1. H-passivated Si₀.₅Ge₀.₅(100)-2×1 (one H on every dimer atom) after an uptake of 4.9 HF/nm², recoil ejection of H from the surface, kick along the outward normal to the H atom, which has 1 H-Ge bond to the surface and lies 0.91 Å below the highest atom, 1.22 nm² cell at 0 K: DFT (r2SCAN) (remark: not checked against measurements) energy required to fully detach neutral H without re-optimisation of any atomic positions 3.42 eV
2. initially clean Al(110) surface with Br at a coverage of 6.7 × 10¹⁴ cm⁻², recoil ejection of Al from the surface, kick along the outward normal to the Al atom, which has 7 Al-Al and 2 Al-Br bonds to the surface and lies 2.24 Å below the highest atom, 0.90 nm² cell at 0 K: DFT (r2SCAN) (remark: this method missed its lab check on differences between elements' cohesive energies) energy required to fully detach neutral Al without re-optimisation of any atomic positions 4.15 eV
3. initially bare β-Si3N4(10-10), then modified (2 N replaced by 3 O: 6.0 per nm²), recoil ejection of Si from the surface, kick along the outward normal to the Si atom, which has 4 Si-O bonds to the surface and lies 2.42 Å below the highest atom, 1.32 nm² cell at 0 K: DFT (r2SCAN) (remark: not checked against measurements) energy required to fully detach neutral Si without re-optimisation of any atomic positions 20.69 eV
4. initially clean W(110) surface with H at a coverage of 10.6 × 10¹⁴ cm⁻², recoil ejection of H from the surface, kick along the outward normal to the H atom, which has 3 H-W bonds to the surface and is outermost, 0.85 nm² cell at 0 K: r²SCAN+rVV10 on r²SCAN geometries (remark: the same calculation in r2SCAN missed its lab check on differences between elements' cohesive energies) energy required to fully detach neutral H without re-optimisation of any atomic positions 3.28 eV
5. rearranged form of bare monoclinic HfO2(001), then modified (added HCl: 2.8 per nm²), recoil ejection of HfCl from the surface, kick along the outward normal to the group HfCl as a whole, which has 5 Hf-O bonds to the surface and whose Hf lies 2.05 Å below the highest atom, 1.06 nm² cell at 0 K: PBEsol on r²SCAN geometries (remark: not checked against measurements) energy to remove a neutral HfCl fragment to infinity without any relaxation 19.79 eV